First-principles data

Ca2Ag2Bi2Ge2(OH)2Se7 in No. 11 | r2SCAN+rVV10 | magnetization M 0.00 μB per atom
potassium nitrate(101) slab in No. 59 | r2SCAN+rVV10 | surface energy per unit area 0.29 J m-2
NdMo6O2S6 in No. 148 | r²SCAN | volume per atom 17.2 A^3/atom
Sr4As2Se in No. 122 | r²SCAN | formation enthalpy -1.66 eV per atom